| crystal | space group | system | theory | result |
|---|---|---|---|---|
| SnGe | F-43m | - | DFT-PBE | lattice constant a 6.206 Å; density 5.318 g/cm³; mean distance to the nearest neighbour 2.687 Å; mean distance from Ge to its 4 nearest neighbours 2.687 Å |
| arsenic(III) selenide | C2/m | sulfur atom occupying a selenium lattice site (site 1 of 3), 1 in 18 | PBE+D3(BJ) | lattice constant a 13.21 Å; lattice constant b 3.730 Å; lattice constant c 9.276 Å; mean distance from the doped site to its 3 nearest neighbours 2.507 Å; change in volume per atom -0.625 % |
| NbReSi | P31m | arsenic atom occupying a silicon lattice site (6-fold site), 1 in 9 | DFT-PBE | lattice constant a 6.780 Å; lattice constant c 3.444 Å; mean distance from the doped site to its 6 nearest neighbours 2.588 Å; change in volume per atom 1.370 % |
| Ni5AuZn6 | Pmmm | Pd substituting for Ni (next to 4 Ni and 8 Zn), 1 in 10 | DFT-PBEsol | lattice constant a 3.403 Å; lattice constant b 5.381 Å; lattice constant c 8.074 Å; mean distance from the doped site to its 12 nearest neighbours 2.610 Å; change in volume per atom 1.709 % |